First-principles data

Formula & Symmetry & System & lab value & Method & Calculated electronic band gap [eV] \\
\hline
TaRhAl2 & P4/mmm & - & - & RPBE & 0.0 \\
3C-CSi & - & +2% strain applied along the [001] axis & unstrained CSi (3C, F-43m): band gap = 2.36 eV (approximate) & GFN1-xTB (tight binding) & 1.9 \\
AlGaN$_2$ & P3m1, trigonal & - & - & HSEsol & 4.2 \\
GeHfNi & F$\bar{4}$3m, cubic & (001) plane strained biaxially by -2.4% & - & LDA (VWN) & 0.5 \\